cubic Cu [No. 225], decohesion at a (111) layer of manganese atoms substituting for copper, Mn areal density 18.09 nm⁻², i.e. 1 per 2D primitive cell, uncharged cell, interlayer spacing 2.06 Å at the cut
functional: RPBE on rescaled r²SCAN geometries
remark: not checked against measurements
change in rigid work of separation per Mn atom relative to the pure crystal: 0.22 eV
rigid-block cohesive strength estimated at the separation of maximum traction in r2SCAN: 20.7 GPa
relative change in cohesive strength vs. the pure crystal (estimated at the r2SCAN peak-stress separation): 19.3 %